First-principles data

LAK on r2SCAN geometries predicts that an O atom (bonded to 1 In and 2 Ga at 1.83 to 2.23 Å) in indium gallium oxide (amorphous, 1 In per 1 Ga) (non-defective cell, melt-quench realization 2) (remark: such values missed their lab check; a learned potential made the glass) has a C_Q (e²qQ/h) of ¹⁷O of 6.20 MHz. RPBE + defect scattering theory predicts that B on the Ni site (BNi) in NiSi2 [Fm-3m, No. 225] (remark: not checked against measurements; the real crystal may never be dilute in its defects) has a residual resistivity increase per at.% of defects, dilute limit of 18.0 μΩ cm per at.%. DFT-PBEsol gives B on Ge's site next to interstitial H in diamond-cubic Ge [Fd-3m] (at the measured lattice, charge 0, C3v symmetry, local vibrational mode: the highest of 4, mainly a stretch of B-H) (remark: rough, as the stretch pulls hard on its neighbours) a harmonic frequency calculated in the 64-atom host supercell with one k-point of 1903 cm-1. rev-vdW-DF2//r2SCAN+rVV10 predicts that the reaction Si-H* + GaMe3 → Si-GaMe2* + CH4 (ligand exchange on a hydrogen-ended surface) on H-terminated Si0.5Ge0.5(100)-(2×1) with one H per dimer atom (lateral cell area of 1.22 nm²) (remark: not checked against measurements; one random arrangement of the alloy) has an energy of adsorption before reaction, with negative values for bound states of -0.43 eV, an E(separated products) − E(separated reactants) of -0.95 eV, a product-complex energy relative to the separated reactants (products adsorbed, not yet desorbed) of -1.09 eV and an energy cost of desorbing the gaseous product from the surface of 0.14 eV. rev-vdW-DF2//r2SCAN+rVV10 predicts that the reaction H(g) + H* → H2(g) (abstraction by a radical) at a surface C atom on H-covered diamond(111) (0.88 nm² cell) (remark: not checked against measurements) has an energy of adsorption before reaction, with negative values for bound states of -0.14 eV, an E(separated products) − E(separated reactants) of -0.31 eV, a product-complex energy relative to the separated reactants (products adsorbed, not yet desorbed) of -0.38 eV and an energy cost of desorbing the gaseous product from the surface of 0.07 eV. r2SCAN+rVV10 gives the removal of one surface atom as MgF2(g) on initially clean MgO(100) with 11.4 nm⁻² of O replaced, each by 2 F (A = 1.41 nm² per surface cell) (remark: not checked against measurements; a rebuilt layer, which a real surface needn't reach; an upper bound; the slab may be too thin) an E_removal (easiest site found, any ligands from the surface) of 5.80 eV. r2SCAN+rVV10 gives AlH3(NMe3) adsorbed on bare NiAl(110) (molecular adsorbate, areal density 1.08 nm⁻²) a Bader charge on the adsorbate (net, positive for electron loss) of 0.46 e and a change in work function on adsorption (ΔΦ) of -1.85 eV. transition-state theory on rev-vdW-DF2//r2SCAN+rVV10 gives the etch step (*O)3Si(SH) + HF(g) + H2O(g) → (*O)2SiF(SH) + *OH + H2O(g) (HF breaking the Si-O back bond, with H2O as the proton's relay) on low-cristobalite SiO2(101) carrying 4.9 single silanol (≡Si–OH) sites per nm² (1.63 nm² slab model) (remark: r2SCAN+rVV10 missed its lab check on barriers; the products lie above the transition state) a log10 of the rate constant in s⁻¹ for reaction from the adsorbed state at 25 °C of -13.9, a log10 of the rate constant in s⁻¹ for reaction from the adsorbed state at 250 °C of -2.4 and a log10 of the rate constant in s⁻¹ for reaction from the adsorbed state at 600 °C of 3.8. DFT-HSE06 gives C on O's site next to C on O's site in beta-Ga2O3 [C2/m] (in its lowest form at each charge) (remark: not checked against measurements) a V_rel (q = -1, E_F = VBM) of 8.2 Å^3 and a relaxation volume in charge state -1 with the Fermi level at the conduction band minimum of 0.8 Å^3. DD-r2SCAN predicts that In on Hf's site next to a vacancy of O in monoclinic HfO2 [P21/c] (on the O site with 3 Hf neighbours at a mean 2.08 Å, net spin 0 μB at charge +1 and 1 μB at charge 0) (remark: one charge is never the lowest (negative U); the host also self-traps holes; such values missed their lab check) has a 0 K emission peak width (FWHM) for capture of a VBM hole by the 0 charge state of 0.52 eV. r2SCAN+rVV10 predicts that the band of the Si-H stretch of SiH bonded to Ge and two Si (one mode per cell) at the reacting site after the step H* + H* → H2(g) (at two bonded surface atoms (Ge-H and Ge-H)) on hydrogen-terminated Si(110) surface (A_cell = 1.3 nm²) (remark: the product may have lower forms) has a bond length averaged over the stretching bonds of 1.498 angstrom and a Cartesian force constant of the bonded pair projected onto the bond axis of 15.6 eV/Å². ωB97M-V//r2SCAN+rVV10 predicts that HCOOH precursor or gas species adsorbed on hydroxylated anatase TiO2(001), terminal OH site density 4.7/nm² (molecular adsorbate, areal density 0.78 nm⁻²) (remark: not checked against measurements; the real surface's reconstruction is left out) has an electronic adsorption energy ΔE_ads, exothermic negative of -0.78 eV. scalar-relativistic CCSD(T) predicts that an isolated pair of neutral Br and Hg atoms (lowest electronic state found, relative to the separate atoms) (remark: not checked against measurements) has a pair interaction energy at an interatomic distance of 1.1 Å of 151.0 eV, a pair interaction energy at an interatomic distance of 1.2 Å of 96.85 eV, a pair interaction energy at an interatomic distance of 1.3 Å of 62.86 eV, a pair interaction energy at an interatomic distance of 1.4 Å of 40.97 eV, a pair interaction energy at an interatomic distance of 1.5 Å of 26.61 eV and a pair interaction energy at an interatomic distance of 1.6 Å of 17.08 eV. r2SCAN+rVV10 predicts that O diffusion along the coincidence interface of Rh(111) with two sheets of graphene (matched at 13:16 surface cells, rotated by 13.9°, graphene strained by -1.6% and -1.6%) (remark: the same calculation in r2SCAN missed its lab check; an idealized interface) has an activation energy for diffusion along [-101] (including any defect formation energy) of 0.82 eV, an activation energy for diffusion along [1-21] (including any defect formation energy) of 0.82 eV, an activation energy difference relative to bulk diffusion, along the easiest direction of -0.73 eV and a Q_gb − Q_v + E_seg (minimum over directions, E_seg < 0 for segregation) of -3.75 eV. transition-state theory on optB88-vdW//r2SCAN+rVV10 predicts that the reaction [C4H10O3P]* + Ru(tmm)(CO)3 → [C4H10O3P]Ru(tmm)(CO)2* + CO (Ru(tmm)(CO)3 = tricarbonyl(trimethylenemethane)ruthenium) at a full inhibitor layer of butylphosphonic acid (bound by BuPO3H2 → PC4H10O3* + ½ H2; 5.6 per nm²) on TiN (100), bare (at a gas pressure of 10 Pa, in a 1.78 nm² simulation cell) (remark: not checked against measurements; from a constrained structure, not a true saddle; its electronic state is in doubt; the final products' energy is unknown; with estimated vibrations) has a log10(r_net / s⁻¹) per site at 150 °C, competing reactions neglected of -107.8, a log10(r_net / s⁻¹) per site at 250 °C, competing reactions neglected of -87.7 and a log10(r_net / s⁻¹) per site at 350 °C, competing reactions neglected of -74.0. LAK on r2SCAN geometries gives an O atom (of a hydroxyl; neighbours In at 2.20 Å (which has 5 O), In at 2.21 Å (6 O), In at 2.38 Å (6 O); H at 1.009 Å; 1.01 Å from the defect) at interstitial H (charge +1; as a hydroxyl; nearest metals In at 2.6 Å, In at 2.6 Å, In at 2.8 Å, In at 2.9 Å and In at 3.1 Å) in amorphous indium gallium zinc oxide with an atomic ratio of In:Ga:Zn = 3:1:1 (remark: such values missed their lab check; a learned potential made the glass) a C_Q (e²qQ/h) of ¹⁷O of -3.93 MHz and a quadrupolar asymmetry of 0.42.